K₃CrO₄ [No. 42] by r2SCAN+U → calculated minimum direct band gap 0.82 eV